amorphous InGaZnO4 (cooled at 3 K/ps), Ga atom (bonded to 4 O; 3.30 Å from the defect) at an O vacancy (charge 0; the missing O was bonded to 1 In, 1 Ga and 1 Zn; nearest metals Zn at 1.5 Å, In at 1.6 Å, Ga at 2.6 Å, Ga at 3.3 Å and In at 3.7 Å) by HSE06 on r²SCAN geometries (remark: such values missed their lab check; a learned potential made the glass) => ⁷¹Ga C_Q 24.6 MHz
a-Ga-Zn-O (cation ratio Ga:Zn = 5:1), Ga atom (bonded to 4 O; 3.76 Å from the defect) at an O vacancy with one H 2.1 Å away (charge -1; as H on metal; the missing O was bonded to 3 Ga; the metals nearest to the vacant site are Ga at 1.5 Å, Ga at 1.7 Å, Ga at 2.5 Å, Ga at 3.5 Å and Zn at 3.5 Å) by LAK on r²SCAN geometries (remark: such values missed their lab check; a learned potential made the glass; metals trap two of the electrons) => ⁷¹Ga C_Q 5.8 MHz